{"formula": "an isolated pair of neutral O and As atoms", "case": "lowest electronic state found, head-on collision, by centre-of-mass energy", "xc": "scalar-relativistic LDA", "remark": "not checked against measurements", "internuclear separation at closest approach for E = 1000 eV [Å]": 0.403, "internuclear separation at closest approach for E = 3000 eV [Å]": 0.259}
{"formula": "pair of neutral K and V atoms in vacuum", "case": "collision: head-on, energy: CM frame, electronic state: lowest found", "xc": "scalar-relativistic ωB97M-V", "remark": "not checked against measurements", "internuclear separation at closest approach for E = 1 eV [Å]": 2.113, "internuclear separation at closest approach for E = 3 eV [Å]": 1.828, "internuclear separation at closest approach for E = 10 eV [Å]": 1.524, "internuclear separation at closest approach for E = 30 eV [Å]": 1.246, "internuclear separation at closest approach for E = 100 eV [Å]": 0.942, "internuclear separation at closest approach for E = 300 eV [Å]": 0.709}